{"compound": "Cu2HgGeSeS3", "space_group": "Cm", "method": "r2SCAN", "highest principal lattice thermal conductivity (LTC) at 300 K from an r2SCAN phonon BTE calculation [W m⁻¹ K⁻¹]": 1.87}
{"compound": "niobium iron antimonide half-Heusler", "method": "r2SCAN", "highest principal lattice thermal conductivity (LTC) at 300 K from an r2SCAN phonon BTE calculation [W m⁻¹ K⁻¹]": 30.56}
{"compound": "K1 P1 Se5 Ti1", "space_group": "C2/m", "method": "r2SCAN", "highest principal lattice thermal conductivity (LTC) at 300 K from an r2SCAN phonon BTE calculation [W m⁻¹ K⁻¹]": 0.90}
{"compound": "Al4GeO8", "space_group": "C2/m", "method": "r2SCAN", "highest principal lattice thermal conductivity (LTC) at 300 K from an r2SCAN phonon BTE calculation [W m⁻¹ K⁻¹]": 41.34}
{"compound": "germanium(IV) sulfate", "space_group": "C2/c", "method": "r2SCAN+rVV10", "highest principal lattice thermal conductivity (LTC) at 300 K from an r2SCAN phonon BTE calculation [W m⁻¹ K⁻¹]": 6.69}
{"compound": "Cu1 Ga1 Te4 Zn2", "space_group": "I-42m", "method": "r2SCAN+rVV10", "highest principal lattice thermal conductivity (LTC) at 300 K from an r2SCAN phonon BTE calculation [W m⁻¹ K⁻¹]": 13.11, "Δκ_L/κ_L from natural to isotopically pure composition (r2SCAN+vdW, 300 K) [%]": 2.6}
{"compound": "Al5 P3 Se3", "space_group": "Cm", "system": "temperature: 300, grain: 20", "method": "r2SCAN", "highest principal lattice thermal conductivity (LTC) at 300 K from an r2SCAN phonon BTE calculation [W m⁻¹ K⁻¹]": 18.94, "direction-averaged phonon thermal conductivity of the isotopically pure crystal at 300 K from the Boltzmann transport equation with r2SCAN [W m⁻¹ K⁻¹]": 18.16, "four-phonon (4ph) share of scattering among the phonons responsible for heat transport at 300 K from the Peierls–Boltzmann equation in r2SCAN [%]": 5.1, "MFP below which phonons contribute 50% of κ_lat at 300 K (r²SCAN, BTE) [nm]": 229.5, "aa component of the lattice thermal conductivity tensor at 300 K (BTE with r2SCAN force constants) [W m⁻¹ K⁻¹]": 18.78, "component of the lattice thermal conductivity tensor along b at 300 K (DFT-r2SCAN, BTE) [W m⁻¹ K⁻¹]": 15.73}
{"compound": "B1 P1 Si2", "space_group": "R3m", "system": "temperature: 300, grain: 20", "method": "r2SCAN", "remark": "without scattering by electrons", "highest principal lattice thermal conductivity (LTC) at 300 K from an r2SCAN phonon BTE calculation [W m⁻¹ K⁻¹]": 79.98, "direction-averaged phonon thermal conductivity of the isotopically pure crystal at 300 K from the Boltzmann transport equation with r2SCAN [W m⁻¹ K⁻¹]": 74.52, "aa component of the lattice thermal conductivity tensor at 300 K (BTE with r2SCAN force constants) [W m⁻¹ K⁻¹]": 66.32, "component of the lattice thermal conductivity tensor along b at 300 K (DFT-r2SCAN, BTE) [W m⁻¹ K⁻¹]": 66.32, "κ_L along c at 300 K (r2SCAN-BTE) [W m⁻¹ K⁻¹]": 79.98}